DFT results

crystal  space group  case  method  remark  result
Sr4Bi2S  Cmce  holes  r2SCAN + spin-orbit coupling  The undoped crystal's own electrons and holes change the coefficient by 10 μV/K or more up to 10¹⁸ per cm³ at 900 K, and the second set's often at heavier doping and lower temperature too. Those values hang on the gap, and on giving electrons and holes the same relaxation time. r2SCAN usually makes a gap too narrow. HSE06 gives these bands a gap of 0.62 eV  thermopower S with 1e+18 carriers/cm³ at 900 K 161 μV/K; thermopower S with 1e+19 carriers/cm³ at 900 K 392 μV/K; thermopower S with 1e+20 carriers/cm³ at 900 K 222 μV/K; thermopower S with 1e+21 carriers/cm³ at 900 K 80 μV/K
hafnium(IV) oxide  P42/nmc, #137  free holes  r2SCAN + spin-orbit coupling  -  thermopower S with 1e+18 carriers/cm³ at 900 K 916 μV/K; thermopower S with 1e+19 carriers/cm³ at 900 K 718 μV/K; thermopower S with 1e+20 carriers/cm³ at 900 K 519 μV/K; thermopower S with 1e+21 carriers/cm³ at 900 K 322 μV/K
CsKNa2Li12Si4O16  I4/m, #87  free holes  r2SCAN + spin-orbit coupling  The holes are so heavy that they may hop rather than move in bands, which the calculation assumes  thermopower S with 1e+18 carriers/cm³ at 900 K 821 μV/K; thermopower S with 1e+19 carriers/cm³ at 900 K 622 μV/K; thermopower S with 1e+20 carriers/cm³ at 900 K 424 μV/K; thermopower S with 1e+21 carriers/cm³ at 900 K 227 μV/K
Hg2BeTe3  Cmc21, #36  conduction-band electrons  r2SCAN + spin-orbit coupling  The undoped crystal's own electrons and holes change the coefficient by 10 μV/K or more up to 10¹⁸ per cm³ at 900 K, and the second set's often at heavier doping and lower temperature too. Those values hang on the gap, and on giving electrons and holes the same relaxation time. r2SCAN usually makes a gap too narrow. HSE06 gives these bands a gap of 0.93 eV  thermopower S with 1e+18 carriers/cm³ at 900 K -352 μV/K; thermopower S with 1e+19 carriers/cm³ at 900 K -228 μV/K; thermopower S with 1e+20 carriers/cm³ at 900 K -146 μV/K
AgInF4  P21/c, #14  conduction-band electrons  r2SCAN + spin-orbit coupling  -  thermopower S with 1e+18 carriers/cm³ at 900 K -535 μV/K; thermopower S with 1e+19 carriers/cm³ at 900 K -343 μV/K; thermopower S with 1e+20 carriers/cm³ at 900 K -160 μV/K
diopside (calcium magnesium disilicate)  C2/c, #15  conduction-band electrons  r2SCAN + spin-orbit coupling  -  thermopower S with 1e+18 carriers/cm³ at 900 K -536 μV/K; thermopower S with 1e+19 carriers/cm³ at 900 K -340 μV/K; thermopower S with 1e+20 carriers/cm³ at 900 K -157 μV/K
BaCaSi  P4/nmm, #129  conduction-band electrons  HSE06 + spin-orbit coupling  -  thermopower S with 1e+18 carriers/cm³ at 900 K -205 μV/K; thermopower S with 1e+19 carriers/cm³ at 900 K -244 μV/K; thermopower S with 1e+20 carriers/cm³ at 900 K -133 μV/K
Mg(ClO3)2·2H2O  P21/c, #14  free holes  r2SCAN + spin-orbit coupling  -  thermopower S with 1e+18 carriers/cm³ at 900 K 835 μV/K; thermopower S with 1e+19 carriers/cm³ at 900 K 637 μV/K; thermopower S with 1e+20 carriers/cm³ at 900 K 439 μV/K; thermopower S with 1e+21 carriers/cm³ at 900 K 242 μV/K